{"compound": "heavily doped Si (Fd-3m) with B substituting for 0.463% of the host atoms (2.3×10²⁰ cm⁻³)", "system": "periodic dopants in the neutral charge state, lattice vectors of the r2SCAN-relaxed undoped host, spin-orbit effects omitted", "method": "LAK on r2SCAN geometries", "remark": "the same calculation in HSE06 missed its lab check", "computed band gap change of the undoped host at the same hole concentration in a jellium background [eV]": 0.005, "optical mass m_opt with the acceptors replaced by host atoms and jellium at the same hole count [m₀]": 0.349, "unscreened free-carrier plasma energy of the dopant-free host under p-type jellium doping to the same carrier concentration [eV]": 0.952}
{"compound": "3C-SiC (F-43m) at a substitutional As doping level of 4.5×10²⁰/cm³ (0.926% of C sites)", "system": "periodic dopants in the neutral charge state, lattice vectors of the r2SCAN-relaxed undoped host, spin-orbit effects omitted", "method": "LAK on r2SCAN geometries", "remark": "the same calculation in HSE06 missed its lab check", "computed band-gap change ΔE_g for jellium electron doping of the pure host to the same carrier concentration [eV]": -0.015, "optical mass of the pristine host at the same free-electron density with compensating jellium [m₀]": 0.336, "unscreened plasma frequency of the undoped host with the same number of electrons in a jellium background [eV]": 1.36}
{"compound": "ZnO (space group P63mc) doped with 2.6×10²¹ cm⁻³ Nb (6.25% of the Zn sublattice)", "system": "periodic dopants in the neutral charge state, lattice vectors of the r2SCAN-relaxed undoped host, spin-orbit effects omitted", "method": "LAK on r2SCAN geometries", "remark": "the same calculation in HSE06 missed its lab check", "computed band-gap change ΔE_g for jellium electron doping of the pure host to the same carrier concentration [eV]": -0.026, "upward shift of the absorption onset energy (pristine host, same electron density, uniform neutralising background) [eV]": 1.948, "optical mass of the pristine host at the same free-electron density with compensating jellium [m₀]": 0.579, "unscreened plasma frequency of the undoped host with the same number of electrons in a jellium background [eV]": 2.51}
{"compound": "Ge (Fd-3m) with Te on 1.56% of the Ge sites (6.8×10²⁰ cm⁻³)", "system": "periodic array of neutral dopants, at the undoped r2SCAN lattice, no spin-orbit coupling, conduction band edge taken at L", "method": "HSE06 on r2SCAN geometries", "remark": "this method missed its lab check; the band edge that is followed isn't the host's outermost in this method", "computed band-gap change ΔE_g for jellium electron doping of the pure host to the same carrier concentration [eV]": -0.056}